Computed values

Crystal  Case  Functional  Remark  Result
the reaction Mo(PF3)6* → Mo(PF3)5* + PF3* on Mo(110) precovered with 3.4 I per nm²  1.75 nm² cell  harmonic transition-state theory on optB88-vdW//rev-vdW-DF2  the same calculation in rev-vdW-DF2 missed its lab check on clean surfaces' barriers; a ligand is bound by another atom than usual; the barrier may be too high, as the path starts above the reactants' lowest state; only an estimate, as no saddle converged  log10 k$_{f}$(200 °C) in s⁻¹ -5.2; log10 k$_{f}$(300 °C) in s⁻¹ -1.8; log10 k$_{f}$(400 °C) in s⁻¹ 0.6
decomposition of surface-bound CH$_{3}$CH$_{2}$OH to surface-bound CH$_{3}$CH$_{2}$O and H on Ir(111) with 7.8 coadsorbed CO per nm²  1.03 nm² cell  harmonic transition-state theory on RPBE//rev-vdW-DF2  the layer rearranges into a higher form than its reference, and a lower one may exist; the reactant is unbound in this method, so this means little  log10 k$_{f}$(200 °C) in s⁻¹ 4.5; log10 k$_{f}$(300 °C) in s⁻¹ 5.9; log10 k$_{f}$(400 °C) in s⁻¹ 6.9
the reaction Hf(NH2)F2* + H* → Hf(NH2)F* + HF* on Hf/N-terminated HfN(100)  -  harmonic transition-state theory on r2SCAN+rVV10//rev-vdW-DF2  the same calculation in rev-vdW-DF2 missed its lab check on barriers; freeing the products takes more than this barrier; only an estimate, as no saddle converged; a reactant or product has no intact minimum  log10 k$_{fwd}$ (s⁻¹ per site, unit coverages) at 200 °C -19.6; log10 k$_{fwd}$ (s⁻¹ per site, unit coverages) at 300 °C -14.0; log10 k$_{fwd}$ (s⁻¹ per site, unit coverages) at 400 °C -10.0
reaction AlH(Cp)* → AlH* + (Cp)* on Al/Cu-terminated θ-CuAl2(101)  -  harmonic transition-state theory on r2SCAN+rVV10//rev-vdW-DF2  the same calculation in rev-vdW-DF2 missed its lab check on barriers; DFT didn't follow the whole path  log10 k$_{f}$(200 °C) in s⁻¹ 6.1; log10 k$_{f}$(300 °C) in s⁻¹ 7.1; log10 k$_{f}$(400 °C) in s⁻¹ 7.8; log10(k$_{rev}$/s⁻¹) at 300 °C, per site at unit coverages 7.9
reaction Co(tmeda)Cl2* → Co(CH3N(CH3)CH2CHN(CH3)CH3)Cl2* + H* on Si-terminated CoSi2(111) precovered with 6.1 I per nm²  1.49 nm² cell, tmeda: tetramethylethylenediamine  harmonic transition-state theory on RPBE//rev-vdW-DF2  an adsorbed state may be short-lived; the barrier may be too high, as the path starts above the reactants' lowest state; the layer rearranges into a higher form than its reference, and a lower one may exist; the search may have missed a lower arrangement of the layer; may be too fast, as any rise to the separated fragments isn't counted; the reactant is unbound in this method, so this means little  log10 k$_{f}$(200 °C) in s⁻¹ -23.4; log10 k$_{f}$(300 °C) in s⁻¹ -17.0; log10 k$_{f}$(400 °C) in s⁻¹ -12.5
the reaction H2O2* → OOH* + H* on Ni(111)  -  harmonic transition-state theory on r2SCAN+rVV10//rev-vdW-DF2  the same calculation in rev-vdW-DF2 missed its lab check on barriers; only an estimate, as no saddle converged; a reactant or product has no intact minimum; further bonds break past the saddle  log10 k$_{f}$(200 °C) in s⁻¹ 9.3; log10 k$_{f}$(300 °C) in s⁻¹ 9.7; log10 k$_{f}$(400 °C) in s⁻¹ 10.1; log10 of the probability of reaction per surface impingement from the gas at 300 °C -0.1
reaction Al(CH3CH(CH2)CH3)2(dmap)* → Al(CH3CH(CH2)CH3)2* + dmap* on Al/Cu-terminated η2-CuAl(001) (axes b < c < a)  dmap: 1-dimethylamino-2-propoxide  harmonic transition-state theory on rev-vdW-DF2  this method missed its lab check on barriers; the barrier may be far too high, as the path may not begin at the reactant's lowest pose  log10 k$_{f}$(200 °C) in s⁻¹ -0.9; log10 k$_{f}$(300 °C) in s⁻¹ 1.8; log10 k$_{f}$(400 °C) in s⁻¹ 3.6; log10(k$_{rev}$/s⁻¹) at 300 °C, per site at unit coverages 4.1; log10 of the probability of reaction per surface impingement from the gas at 300 °C 0.0
the reaction CHCHC(CC)CC* → CCHC(CC)CC* + H* on Al/Ru-terminated RuAl(110)  -  harmonic transition-state theory on rev-vdW-DF2  this method missed its lab check on barriers  log10 k$_{f}$(200 °C) in s⁻¹ 11.1; log10 k$_{f}$(300 °C) in s⁻¹ 11.6; log10 k$_{f}$(400 °C) in s⁻¹ 11.9; log10(k$_{rev}$/s⁻¹) at 300 °C, per site at unit coverages 8.4
elementary step Al(CH$_{3}$CH(CH$_{2}$)CH$_{3}$)Cl* → CH$_{3}$CH(CH$_{2}$)CH$_{3}$* + AlCl* on Ni$_{2}$Al$_{3}$(10$\bar{1}$1) (Al termination)  -  harmonic transition-state theory on optB88-vdW//rev-vdW-DF2  the same calculation in rev-vdW-DF2 missed its lab check on barriers; the barrier may be too low, as DFT didn't follow the whole path  log10 k$_{f}$(200 °C) in s⁻¹ 7.8; log10 k$_{f}$(300 °C) in s⁻¹ 8.6; log10 k$_{f}$(400 °C) in s⁻¹ 9.2; log10(k$_{rev}$/s⁻¹) at 300 °C, per site at unit coverages 4.7
reaction SiH* → H* + Si* on Si/Ti-terminated Ti5Si3(0001)  -  harmonic transition-state theory on RPBE//rev-vdW-DF2  the program warned about an electronic state; the barrier may be too low, as DFT didn't follow the whole path  log10 k$_{f}$(200 °C) in s⁻¹ 10.5; log10 k$_{f}$(300 °C) in s⁻¹ 10.9; log10 k$_{f}$(400 °C) in s⁻¹ 11.2; log10(k$_{rev}$/s⁻¹) at 300 °C, per site at unit coverages 3.9
the reaction Rh(MeCp)(chd)* → Rh(chd)* + (MeCp)* on Rh(211)  chd: 1,3-cyclohexadiene  harmonic transition-state theory on optB88-vdW//rev-vdW-DF2  the same calculation in rev-vdW-DF2 missed its lab check on barriers; an adsorbate's ring lies on the surface, and has nearly left its metal; no saddle, as the path falls straight to the products  log10 k$_{f}$(200 °C) in s⁻¹ 12.2; log10 k$_{f}$(300 °C) in s⁻¹ 12.4; log10 k$_{f}$(400 °C) in s⁻¹ 12.5
reaction Al(CH3CH(CH2)CH3)3* → Al(CH3CH(CH2)CH3)2* + CH3CH(CH2)CH3* on Al/Sc-terminated Al3Sc(111) precovered with 2.5 (Cp) per nm²  2.03 nm² cell  harmonic transition-state theory on rev-vdW-DF2  this method missed its lab check on clean surfaces' barriers; the surface itself rearranges; may be too fast, as any rise to the separated fragments isn't counted  log10 k$_{f}$(200 °C) in s⁻¹ 1.0; log10 k$_{f}$(300 °C) in s⁻¹ 2.7; log10 k$_{f}$(400 °C) in s⁻¹ 4.0
O*-assisted removal of acac from adsorbed Pt(acac) on Pt(111), leaving Pt* and adsorbed CH$_{3}$C(O)$_{2}$CHC(CH$_{3}$)O  acac: acetylacetonate  harmonic transition-state theory on r2SCAN+rVV10//rev-vdW-DF2  the same calculation in rev-vdW-DF2 missed its lab check on barriers; the path may rise further; the barrier may be too low, as DFT didn't follow the whole path; only an estimate, as no saddle converged  log10 k$_{fwd}$ (s⁻¹ per site, unit coverages) at 200 °C -5.5; log10 k$_{fwd}$ (s⁻¹ per site, unit coverages) at 300 °C -2.6; log10 k$_{fwd}$ (s⁻¹ per site, unit coverages) at 400 °C -0.5; log10(k$_{rev}$/s⁻¹) at 300 °C, per site at unit coverages 5.1
dissociation of adsorbed CH$_{3}$CH$_{2}$OH into CH$_{2}$CH$_{2}$OH* and H* on Ru(0001) bearing 1.3 hexafluoroacetylacetonate per nm²  1.59 nm² cell, hfac: hexafluoroacetylacetonate  harmonic transition-state theory on r2SCAN+rVV10//rev-vdW-DF2  the same calculation in rev-vdW-DF2 missed its lab check on clean surfaces' barriers  log10 k$_{f}$(200 °C) in s⁻¹ 5.5; log10 k$_{f}$(300 °C) in s⁻¹ 6.7; log10 k$_{f}$(400 °C) in s⁻¹ 7.5; log10(k$_{rev}$/s⁻¹) at 300 °C, per site at unit coverages 4.5
the reaction CNH2* → NH2* + C* on Al-terminated NiAl(100)  -  harmonic transition-state theory on r2SCAN+rVV10//rev-vdW-DF2  the same calculation in rev-vdW-DF2 missed its lab check on barriers  log10 k$_{f}$(200 °C) in s⁻¹ 8.4; log10 k$_{f}$(300 °C) in s⁻¹ 9.3; log10 k$_{f}$(400 °C) in s⁻¹ 9.9; log10(k$_{rev}$/s⁻¹) at 300 °C, per site at unit coverages -10.7
the reaction SiHCl3* → SiHCl2* + Cl* on Si-terminated MnP-type RhSi(011) (axes b < a < c) precovered with 3.8 CH2CHCH2 per nm²  1.58 nm² cell  harmonic transition-state theory on optB88-vdW//rev-vdW-DF2  the same calculation in rev-vdW-DF2 missed its lab check on clean surfaces' barriers; the layer has a lower arrangement that the search missed; the layer rearranges into a higher form than its reference, and a lower one may exist; the saddle is mainly another motion than the bond's breaking; may be too fast, as any rise to the separated fragments isn't counted; further bonds break past the saddle  log10 k$_{f}$(200 °C) in s⁻¹ 7.5; log10 k$_{f}$(300 °C) in s⁻¹ 8.2; log10 k$_{f}$(400 °C) in s⁻¹ 8.8
surface reaction SiH$_{2}$I$_{2}$* → SiH$_{2}$I* + I* on silicon-terminated NbSi$_{2}$(10$\bar{1}$2) precovered with 7.8 CH$_{3}$/nm²  1.53 nm² cell  harmonic transition-state theory on RPBE//rev-vdW-DF2  the surface itself rearranges; an adsorbed state may be short-lived; it may split as it lands; the saddle has no imaginary mode on a rigid slab; the layer rearranges into a higher form than its reference, and a lower one may exist; may include a further rebuilding of the surface; an earlier saddle may be higher; the reactant is unbound in this method, so this means little  log10 k$_{f}$(200 °C) in s⁻¹ -11.1; log10 k$_{f}$(300 °C) in s⁻¹ -7.2; log10 k$_{f}$(400 °C) in s⁻¹ -4.4
reaction Al(CH$_{3}$)I* → AlI* + CH$_{3}$* on Al-terminated D0₂₃-ZrAl$_{3}$(110)  -  harmonic transition-state theory on optB88-vdW//rev-vdW-DF2  the same calculation in rev-vdW-DF2 missed its lab check on barriers  log10 k$_{f}$(200 °C) in s⁻¹ 7.9; log10 k$_{f}$(300 °C) in s⁻¹ 8.7; log10 k$_{f}$(400 °C) in s⁻¹ 9.2; log10(k$_{rev}$/s⁻¹) at 300 °C, per site at unit coverages 11.7
the reaction Hf(MeCp)(CH3)* → Hf(MeCp)* + CH3* on Si-terminated HfSi(210) (axes b < c < a)  -  harmonic transition-state theory on r2SCAN+rVV10//rev-vdW-DF2  the same calculation in rev-vdW-DF2 missed its lab check on barriers  log10 k$_{f}$(200 °C) in s⁻¹ -3.7; log10 k$_{f}$(300 °C) in s⁻¹ -0.7; log10 k$_{f}$(400 °C) in s⁻¹ 1.3; log10(k$_{rev}$/s⁻¹) at 300 °C, per site at unit coverages 8.9
reaction MoH2Cp2* → MoH2(Cp)* + (Cp)* on Si-terminated tetragonal MoSi2(112) precovered with 3.6 N(CH3)2 per nm²  1.65 nm² cell  harmonic transition-state theory on rev-vdW-DF2  this method missed its lab check on clean surfaces' barriers; a lower path may have been missed; DFT didn't follow the whole path; may be too fast, as any rise to the separated fragments isn't counted  log10 k$_{f}$(200 °C) in s⁻¹ -4.4; log10 k$_{f}$(300 °C) in s⁻¹ -1.3; log10 k$_{f}$(400 °C) in s⁻¹ 0.9; log10 of the probability of reaction per impinging gas molecule at 300 °C, provided the layer does not block it -15.5
surface reaction Si$_{2}$H$_{6}$* → SiH$_{3}$SiH$_{2}$* + H* over CoSi(100) (Co/Si termination) at an iPr-dad coverage of 0.6 per nm²  1.56 nm² cell, iPr-dad: 1,4-diisopropyl-1,4-diazabutadiene  harmonic transition-state theory on RPBE//rev-vdW-DF2  it may split as it lands  log10 k$_{f}$(200 °C) in s⁻¹ 10.1; log10 k$_{f}$(300 °C) in s⁻¹ 10.6; log10 k$_{f}$(400 °C) in s⁻¹ 10.9